Mg13Pt2 [P-1, triclinic] | DFT-r2SCAN | volume: 21.0 Å³/atom
Zr2GeN [P6_3/mmc, hexagonal], Pd at infinite dilution | DFT-r2SCAN | heat of solution of Pd: 0.06 eV | heat of solution of Pd at saturation: 1.16 eV | change of volume by one atom of Pd: 1.5 Å³
Mg3Al4Ir(HPO4)4(PO4)4·8H2O(010) surface [P1, triclinic] | DFT-r2SCAN (remark: perhaps lowered by a distortion) | surface energy: 0.71 J/m2
Mn2Ti3O8(31-1) surface [C2/m, monoclinic] | DFT-r2SCAN | surface energy: 0.77 J/m2
PtPb2 [I4/mcm] | r2SCAN+rVV10 | bulk modulus: 89 GPa
Ba5Sc6O14 [Cmc2_1, orthorhombic], F interstitial (F_i) | the study of a defect (r2SCAN, against HSE06's band edges) | defect's formation energy in mid-gap, under the growth that favours it: 0.17 eV | interstitial's formation energy in mid-gap, from its element: -4.14 eV
VS3 [P2_1/m, monoclinic] | r2SCAN+rVV10 | barrier to sliding: 1.80 meV/Å² | barrier to sliding, at the harder gap if there are two: 1.80 meV/Å²
perovskite SrSnO3 [Pnma, orthorhombic] | HSE06 with spin-orbit coupling where it matters, over all directions | mean electron mass: 0.34 m_e
Cs2SnSe3(11-1) surface [C2/m, monoclinic] | r2SCAN+rVV10 | ionization energy: 4.64 eV
Cs3In2I7 [C2/m, monoclinic] | r2SCAN+rVV10 | calculated band gap: 1.81 eV
CaPd5As2(100) surface [Immm, orthorhombic] | DFT-r2SCAN | work function: 4.35 eV
AgCoPO4 [P-1], neutral O vacancy, O-rich | r2SCAN+U | defect formation energy: 4.24 eV